Calculations on BaP2 (barium phosphide) in No. 14 (T = 300 K) with r2SCAN+rVV10 yield a size of cubic forces relative to harmonic forces in per cent for classical thermal motion of 22, a percent 4-phonon contribution to τ⁻¹ of heat-carrying phonons of 11 and a coherence contribution to lattice thermal conductivity in percent of 19.
With DFT (r2SCAN), we obtain for Ti3Pt4Sb4 in I-42m (at 600 K) a size of cubic forces relative to harmonic forces in per cent for classical thermal motion of 21, a percent 4-phonon contribution to τ⁻¹ of heat-carrying phonons of 7 and a coherence contribution to lattice thermal conductivity in percent of 2.